{"compound": "Ru4Ga3Ge", "space_group": "Pmmm, orthorhombic", "method": "r2SCAN", "net magnetic moment μ [μB/atom]": 0.00}
{"compound": "Zr5AsP3", "space_group": "Cm, monoclinic", "method": "r2SCAN", "bulk modulus [GPa]": 105}
{"compound": "MgHf2N3", "space_group": "Immm, orthorhombic", "method": "r2SCAN", "net magnetic moment μ [μB/atom]": 0.00}
{"compound": "AgSbO3", "space_group": "Pnn2", "method": "r2SCAN", "E_f [eV/atom]": -1.10}